Computed values

the reaction WHF5* + H* → WF5* + H2* on W(110) | harmonic transition-state theory on r2SCAN+rVV10//rev-vdW-DF2 (remark: the same calculation in rev-vdW-DF2 missed its lab check on barriers; only an estimate, as no saddle converged) | log10 of the forward rate constant in s⁻¹ (200 °C, per site at unit coverages) 6.3 | log10 of the forward rate constant in s⁻¹ (300 °C, per site at unit coverages) 7.6 | log10 of the forward rate constant in s⁻¹ (400 °C, per site at unit coverages) 8.6 | log10 of the backward rate constant in s⁻¹ (300 °C, per site at unit coverages) 6.2
SiO2 on the polar faces of GaN, Ga atom (bonded to 4 N at 1.94 to 1.97 Å; 4.9 Å from the defect's centre; 5.9 Å into the GaN from the interface at the Ga face (0001) of GaN) at interstitial H (charge -1; 5.2 Å into the GaN from the interface at the Ga face (0001) of GaN) in a stack | HSE06 ΔSCF (remark: atoms' shifts narrowly missed their lab check; one small model of the interface) | core-level Ga 2p binding-energy shift (relative to the same atom without the defect) -0.31 eV
NiAl in Pm-3m, Pt on Ni's site, rich limits set by the pure elements or spontaneous vacancies, ignoring other compounds | RPBE on r2SCAN geometries (remark: not checked against measurements) | solution energy (Ni-rich, Pt from bulk Pt) -0.53 eV | solution energy (Al-rich, Pt from bulk Pt) -1.57 eV
Si(111):Cl (one Cl atop each top-layer Si atom) at an added Cl coverage of 1.7 per nm², reaction HCl(g) → Cl(surface) + 1/2 H2(g), cell area 1.15 nm² | r2SCAN+rVV10 (remark: this method missed its lab check on metals; a rebuilt layer, which a real surface needn't reach) | mean reaction energy (from zero up to this coverage) 0.52 eV
amorphous SiO2 of ordinary density, built by bond switching, one N2 molecule, at one cell's bottleneck, in a ring of 7 Si and 7 O atoms, centred 2.32 Å from the nearest atom of the undisturbed glass, closest contact N to O 2.53 Å, at the transition state | r2SCAN+rVV10 (remark: the glass is a bond-switching model) | Bader charge of the molecule -0.03 e | bond length in the molecule 1.113 Å | largest displacement of an atom of the glass 0.41 Å | strain energy of the glass 0.43 eV
amorphous InGaZnO4, O atom (bonded to 3 In and 1 Zn; 2.62 Å from the defect) at interstitial H (charge -1; as H on metal; nearest metals Ga at 1.6 Å, In at 2.1 Å, In at 2.7 Å, Zn at 3.3 Å and In at 3.4 Å) | LAK on r2SCAN geometries (remark: such values missed their lab check; a learned potential made the glass; usually not the lowest form at this charge) | quadrupole coupling C_Q of ¹⁷O 2.58 MHz
surface reaction CH3C(O)CHC(CH2)O* → CH3C(O)CHCCH2* + O* on the Si-terminated PtSi(011) surface (axes b < a < c) | rev-vdW-DF2 | C-O distance in the transition state (breaking bond) 2.31 Å | magnitude of the transition state's imaginary frequency (rigid slab) 200 cm-1 | net Bader charge on the adsorbate in the transition state -2.44 e | zero-point correction to the forward barrier -0.07 eV
intermediate in the aqueous cleavage of the Sn-O bond of Sn(CH3)(OH)2-OSn(OH)2CH3 (a cluster model of a tin-oxo resist) by HF with H3O⁺, 3 further explicit waters, etchant at 1 mol/L, its parts already together, a path on which the metal first binds the new group; at this point: with the bond whole and a new group other than water on the metal | B3LYP-D4/C-PCM | Sn-O distance (bond to the leaving group) 2.266 Å | Sn-F distance (new bond) 2.048 Å | angle between the new bond and the bond to the leaving group 168 degrees
amorphous In-Ga-Zn-O (In:Ga:Zn = 3:1:1), O atom (bonded to 3 In and 1 Zn; 2.90 Å from the defect) at an O vacancy (charge 0; the missing O was bonded to 2 In and 2 Zn; nearest metals In at 1.8 Å, Zn at 2.0 Å, Zn at 2.1 Å, In at 2.4 Å and Zn at 3.2 Å) | LAK on r2SCAN geometries (remark: such values missed their lab check; a learned potential made the glass) | quadrupole coupling C_Q of ¹⁷O 1.86 MHz
H-transfer step from adsorbed CHNH to the Ni(111) surface, CHNH* → HCN* + H* | optB88-vdW//rev-vdW-DF2 (remark: the same calculation in rev-vdW-DF2 missed its lab check) | activation barrier from the adsorbed reactant 1.28 eV
amorphous Si3N4, surface groups: 4.3 NH2/nm² + 4.3 NH/nm², HfCl4 adsorbed on a full inhibitor layer of benzotriazole (bound by benzotriazole + NH2* → C6H4N3* + NH3; 3.4 per nm²), supercell area of 1.16 nm² | ωB97M-V//r2SCAN+rVV10 (remark: not checked against measurements; one patch of a glass that a learned potential made; the slab has a lower form) | molecular adsorption energy (negative if bound) -0.77 eV
short-circuited V(111)/Hf0.5Zr0.5O2(111)/V(111) capacitor with the film in the ferroelectric Pca2_1 phase, 6 cation planes thick, ordered alloy, bcc V strained to fit the film, abrupt single-domain model, polarization counted from cubic fluorite, at the interface that the polarization points away from | r2SCAN+rVV10 (remark: not checked against measurements; an electrode reconstructed) | areal density of contacts from the film's Zr to the electrode's V 17.7 per nm² | shortest length of contacts from the film's Zr to the electrode's V 2.86 Å | mean length of contacts from the film's Zr to the electrode's V 3.37 Å